Computed values

Formula; System; Theory; Remark; Gallium-69 contact hyperfine constant [MHz]; Dipolar hyperfine coupling T(⁶⁹Ga) (A∥ = A_iso + 2T) [MHz]
α-gallium(III) nitride; lithium substituting for gallium neighboring a nitrogen-site vacancy, charge 0, spin 1/2, about Cs symmetry, nucleus: Ga with 3 N at 1.90 to 1.91 Å, with the most spin, mean of 2 alike; r2SCAN on HSE06 geometries; "this charge is never the stable one; the isotropic part lacks core polarization; in a test radical the isotropic part was over 25% off the all-electron value"; 215; 37.7